DFT results

Crystal	Case	Theory	Remark	Bader charge of the reacting Ti atom at the transition state [e]	Bader charge of the reacting N atom at the transition state [e]	Bader charge of the reacting C atom at the transition state [e]	Bader charge of the reacting H atom at the transition state [e]
clean (100) surface of TiN	reaction Mo(PhEt)2 → C16H19Mo* + H* (by C-H scission, with the H going to the surface's N; Mo(PhEt)2 = bis(ethylbenzene)molybdenum), 1.16 nm² of surface per supercell	r2SCAN+rVV10	crowded by its periodic images	1.87	-1.74	-0.43	0.35